Simulation summary

When PtGeTe in P213, No. 198 is calculated with AMSET (on r2SCAN's bands), the electron drift mobility in the PV cell is 183.3 cm²/Vs and the hole mobility in the cell is 949.8 cm²/Vs.